Calculated properties

| Formula | Symmetry | Case | Theory | Result |
|---|---|---|---|---|
| Hf3NbC2Si2 | P3m1 | - | r2SCAN | unit-cell edge length a 3.249 angstrom; c-axis length 13.14 angstrom |
| CoPtF₆ | R3̄ | Ga_Co defect, 1 out of 4 | r2SCAN | unit-cell edge length a 4.987 angstrom; c-axis length 13.69 angstrom; doped-site bond distance d_avg, averaged over the 6 nearest neighbours 1.899 angstrom; lattice volume change on a per-atom basis 0.245 % |